At the r2SCAN meta-GGA level, Sr2CmSbO6 (P2_1/c) shows a formation energy per atom of -2.82 eV per atom.

At the r2SCAN meta-GGA level, V4CrGa (C2/m) shows a NN V–V separation of 2.52 Å, a V–Cr nearest-neighbor distance of 2.55 Å and a Cr–Ga nearest-neighbor distance of 2.60 Å.

According to r2SCAN meta-GGA, BaPt4Sn4 (P4_2/n) has an electric field gradient (EFG) V_zz at barium nuclei of 14.3 ×10²¹ V/m², an EFG asymmetry parameter η at the Ba site of 0.00, an abs(C_Q) for Ba of 81.5 MHz, a highest nuclear quadrupole resonance frequency of barium of 40.7 MHz, an electric field gradient (EFG) V_zz at tin nuclei of 7.86 ×10²¹ V/m² and an EFG asymmetry parameter η at the Sn site of 0.95.

According to r2SCAN+rVV10, Cs3AcBi2O6 (P-3m1) has a CBM effective mass of 1.40 m0.

According to r2SCAN meta-GGA, Ca2SiS4 (Fddd) has a C11 of 80.4 GPa, a C12 of 27.2 GPa, a C13 of 39.0 GPa, a C22 of 86.9 GPa, a C23 of 30.0 GPa and a C33 of 103 GPa.

According to r2SCAN meta-GGA, NbVInC (P-3m1) has a V–C nearest-neighbor distance of 2.05 Å, a Nb–C nearest-neighbor distance of 2.18 Å and a V–In nearest-neighbor distance of 2.92 Å.

According to r2SCAN + spin-orbit coupling, Ti2TeSe6 (C2/m) has an E_g (r2SCAN+SOC) of 0.00 eV.

At the r2SCAN meta-GGA level, Mn2CoRh9 (P4/mmm) shows an electric field gradient (EFG) V_zz at manganese nuclei of -0.60 ×10²¹ V/m², an EFG asymmetry parameter η at the Mn site of 0.00, an abs(C_Q) for Mn of 4.80 MHz, a highest nuclear quadrupole resonance frequency of manganese of 1.44 MHz, an electric field gradient (EFG) V_zz at cobalt nuclei of 3.46 ×10²¹ V/m² and an EFG asymmetry parameter η at the Co site of 0.00.

According to r2SCAN+U, NaTiO2 (C2/m) has a maximum sphere-projected spin moment of 0.69 μB.

According to r2SCAN meta-GGA, BaMgAgAl2 (Imm2) has a C44 of 31.4 GPa, a C55 of 32.0 GPa and a C66 of 19.8 GPa.

According to r2SCAN+U, mullite-type GdMn2O5 has a number of 5d electrons per gadolinium atom in filled states of 1.1, a DOS-weighted average of E − E_VBM over occupied Gd 5d states of -3.50 eV, a number of 4f electrons per gadolinium atom in filled states of 7.1, a DOS-weighted average of E − E_VBM over occupied Gd 4f states of -2.88 eV, a number of 3d electrons per manganese atom in filled states of 4.8 and a DOS-weighted average of E − E_VBM over occupied Mn 3d states of -3.75 eV.

At the r2SCAN meta-GGA level, CaCu4Zn (F-43m) shows a NN Cu–Cu separation of 2.47 Å, a Cu–Zn nearest-neighbor distance of 2.92 Å and a Ca–Cu nearest-neighbor distance of 2.93 Å.

According to r2SCAN+rVV10, C12H12Ho2N2O16 (P-1) (remark: 4f levels left out) has an energy above the hull (EAH) of 121 meV/atom and a density ρ of 3.01 g/cc.

According to HSE06 hybrid DFT, CsLaMgI6 (P312) has a theoretical band gap of 4.20 eV.

According to r2SCAN meta-GGA, HfZrPd2Cu2In2 (P-4m2) has an average QTAIM atomic volume of Hf of 14.0 Å³, an average QTAIM atomic volume of Zr of 14.2 Å³, an average QTAIM atomic volume of Pd of 20.2 Å³, an average QTAIM atomic volume of Cu of 15.5 Å³ and an average QTAIM atomic volume of In of 18.1 Å³.

At the r2SCAN meta-GGA level, AgPd(BF4)F2 (P1) shows a cell volume per atom of 13.9 Å³/atom.

At the r2SCAN shifted to the HSE06 gap level, Eu3V2O8 (C2) shows a theoretical excess of the optical onset over the energy gap of 0.01 eV, a photon energy hν at the 10 per micron onset of direct absorption of 1.46 eV, a direct contribution to the absorption coefficient at 589 nm of 55 per μm and an ideal solar cell efficiency for a 0.5 μm thick absorber with direct absorption only of 29.4 %.

According to r2SCAN meta-GGA, BaPdZn2 (R3m) has a Ba 5d partial density of states at the Fermi level per eV per Ba atom of 0.84, a Pd 4d partial density of states at the Fermi level per eV per Pd atom of 0.17 and a Zn 3d partial density of states at the Fermi level per eV per Zn atom of 0.008.

At the r2SCAN meta-GGA level, V2Cr4Zn3C3 (C2/c) shows a number of 2p electrons per carbon atom in filled states of 3.3 and a mean energy of the filled carbon 2p states measured from the Fermi level of -4.95 eV.

According to r2SCAN meta-GGA, Sr2NiAu (Amm2) has a ħω_p (intraband, unscreened) of 3.56 eV, a lowest unscreened intraband plasma energy over electric-field directions of 2.47 eV, a ħω of the lowest plasmon of 5.00 eV, an optical transparency window width ΔE above the plasmon of 0.00 eV, a quasi-static Q_LSPR (−ε_1/ε_2) at 633 nm of 0.07 and a solar absorptance of an opaque sample of 46 %.

According to r2SCAN meta-GGA, BaCa2Ag (Cmcm) has a (ρλ)_max (worst transport axis) of 27.9 ×10⁻¹⁶ Ω m² and a spin polarisation of the current of 7 %.

At the r2SCAN meta-GGA level, Ti6CBi (R-3m) shows a plasma energy of 2.49 eV, a v_F,rms of 2.96 ×10⁵ m/s, a resistivity–mean free path product (ρλ) of 24.7 ×10⁻¹⁶ Ω m², a smallest principal plasma frequency of 2.17 eV, an ω_p,max of 3.03 eV and a ρ × λ (best axis) of 17.1 ×10⁻¹⁶ Ω m².

At the r2SCAN+U level, Ra2MgNpO6 (Fm-3m) shows a formation energy per atom of -3.14 eV per atom.

At the r2SCAN meta-GGA level, Ba2NiIr3Sn4 (P-4m2) shows a density of states at the Fermi level of 0.74 per eV per atom.